Simulation summary

| Crystal | Symmetry | Case | Method | Remark | Work function [eV] |
|---|---|---|---|---|---|
| Au2Ag3(1 0 0) surface | Fdd2, #43 | 9.7 Å thick film | r2SCAN+SOC | - | 4.72 |
| CaIrGaSn(1 1 0) surface | Cmc21, #36 | 11.8 Å thick film | r2SCAN | - | 4.46 |
| LaIr(10-10) surface | P63/mmc, #194 | 15.4 Å thick film | r2SCAN | - | 2.06 |
| SrMg4Ag2(0 0 1) surface | P42/mnm, #136 | 4.6 Å thick film | PBEsol | doubtful | 3.44 |
| TaAuAl(1 0 0) surface | P4/nmm, #129 | 8.5 Å thick film | HSE06 | - | 3.97 |
| PtNiGe2(0 1 0) surface | P21/m, #11 | 9.0 Å thick film | TASK | - | 4.63 |
| IrRh2 | - | (001) film, about 11 Å thick | r2SCAN | - | 5.40 |
| HfRuNiSi2(1 0 0) surface | I-4m2, #119 | 5.7 Å thick film | TM | - | 4.57 |
| Pd5Al2(0 0 1) surface | C2/c, #15 | 3.6 Å thick film | PBEsol | - | 4.47 |
| Nb2RuCo3(10-10) surface | P63/mmc, #194 | 12.4 Å thick film | r2SCAN+rVV10 | - | 4.24 |
| YScPd2 | - | (110) film, about 7 Å thick | HSE06 | - | 3.40 |
| RuCo2Ni2Al5(1 1 0) surface | P4mm, #99 | 8.2 Å thick film | HSE12s | doubtful | 4.80 |
| Ti5Rh4Pt | P4/mmm | (101) surface, 11.4 Å film | r2SCAN+D3(BJ) | - | 3.98 |
| V2ZnN(11-20) surface | R-3m, #166 | 5.7 Å thick film | r2SCAN | - | 3.68 |
| ScRuPtSn(1 0 0) surface | I-4m2, #119 | 10.7 Å thick film | r2SCAN+SOC | - | 3.98 |
| Ir6Al2B | - | (111) slab, roughly 9 angstroms thick, using the ordered phase's crystallographic axes, outermost aluminum atoms replaced by indium | LDA | - | 5.37 |
| Nb4GaGe(1 0 1) surface | P4/mcc, #124 | 6.0 Å thick film | HSE06 | - | 3.88 |
| Ti4CSb2 | - | (001) slab, roughly 14 angstroms thick, using the ordered phase's crystallographic axes, outermost titanium atoms replaced by vanadium | HSE06 | - | 4.08 |
| RuRh5Al6(0 0 1) surface | Immm, #71 | 18.9 Å thick film | MGGAC | - | 4.80 |
| La3RhNi2Sn3 | - | (10-10) slab, roughly 13 angstroms thick, using the ordered phase's crystallographic axes, outermost lanthanum atoms replaced by yttrium | SG4 | - | 3.12 |
| FeNi6(10-11) surface | R-3, #148 | 4.1 Å thick film | r2SCAN+rVV10 | - | 4.23 |
| Ni4Si(1 1 0) surface | I4/m, #87 | 7.7 Å thick film | r2SCAN | - | 4.42 |
| Ir2Rh(0 0 1) surface | Immm, #71 | 16.2 Å thick film | PBEsol | - | 4.97 |
| Mo4BSi(1 0 1) surface | P4/mcc, #124 | 3.7 Å thick film | HSE06 | - | 4.01 |
| ordered In0.6Al0.4P(1 1 0) surface | C2/m, #12 | 14.1 Å thick film | HSE06 | - | 5.05 |
| CoNiCu | P4/nmm | (100) surface, 6.2 Å film | rev-vdW-DF2 | - | 4.75 |
| MgLaAu2Zn2(11-20) surface | P-3m1, #164 | 6.7 Å thick film | r2SCAN | - | 3.94 |
| RuZn2Si | - | (10-10) film, about 10 Å thick (on the ordered crystal's own axes), with Fe for the outermost Ru | r2SCAN | doubtful | 4.01 |
| CaPdAgSi2(1 0 0) surface | I-4m2, #119 | 8.4 Å thick film | r2SCAN+D3(BJ) | - | 4.02 |
| LaPd5Ag2(1 0 0) surface | I4/mmm, #139 | 8.3 Å thick film | AM05 | - | 3.92 |
| FeAuSb4 | P21/c | (010) surface, 6.4 Å film | PBEsol | - | 4.63 |
| PdNiGe2(0 1 0) surface | P21/m, #11 | 7.0 Å thick film | HISS | - | 4.59 |